Computed values

With SCAN+rVV10, we obtain for intermetallic VCr3Pt12 (space group Im-3m) a density of states N(E) averaged over approximately E_F ± 0.4 eV of 0.894 states/eV per atom, a spin polarization ratio near the Fermi energy of 48.62 % and a largest local spin magnetic moment μ_spin of 3.186 Bohr magnetons.